## Ni14RuCu (Amm2)
r²SCAN results
formation enthalpy: 0.1 eV per atom

## CaSbO2Br (P2_1/m)
r²SCAN results
formation enthalpy: -2.2 eV per atom

## DyZnGa (P6_3/mmc)
r²SCAN results
formation enthalpy: -0.7 eV per atom

## SrZn11 (I4_1/amd)
r²SCAN results
formation enthalpy: -0.2 eV per atom

## HfMnIr2 (Fm-3m)
r²SCAN results
formation enthalpy: -0.8 eV per atom

## ZnNiPdO4 (Imma)
r2SCAN+U results
formation enthalpy: -1.1 eV per atom

## Mg4RhPd2 (Cmmm)
r²SCAN results
formation enthalpy: -0.5 eV per atom

## Zr3TaMn8 (Cm)
r²SCAN results
formation enthalpy: -0.1 eV per atom